Computed values

monoclinic AlIn5Ga2Te3Se5 (Pm, no. 6)
functional: r2SCAN+D3(BJ)
ρ: 5.214 g/cm^3
mean nearest-neighbour distance: 2.607 Å
length of lattice vector a: 7.005 Å
unit cell dimension b: 4.033 Å
length of lattice vector c: 17.11 Å
β angle of the conventional unit cell: 90.28 °